Simulation summary

PBEsol gives Mo$_{\mathrm{Mn}}$ in BaMn$_2$Sb$_2$ in I4/mmm (10% Mo) (remark: not the ground state; doubtful: the cells may differ in a second way, such as a distortion that only some of them made, so their differences needn't come from the stated change) a density of states within about 0.4 eV of the Fermi energy of 0.751 states/eV per atom, an electron spin polarization in an energy window around E$_F$ of -14.40 %, a total spin moment m$_s$ of the cell of 28.86 μ_B and a max. atomic spin moment m$_s$ of 3.322 μ_B.
PBE+D3(BJ) gives HfSe$_3$TaTe in Pm a density of states within about 0.4 eV of the Fermi energy of 0.412 states/eV per atom.
GFN1-xTB (tight binding) predicts that neutral V$_{\mathrm{Se}}$ (next to 3 W) in Se$_4$TiW in P$\bar{6}$m2 (24-atom cell) (remark: doubtful: it relaxed to a cell whose proportions differ from the given one's by over 8%) has a density of states within about 0.4 eV of the Fermi energy of 0.583 states/eV per atom.
PW91 predicts that zirconium disilicide in C2/c has a density of states within about 0.4 eV of the Fermi energy of 0.251 states/eV per atom.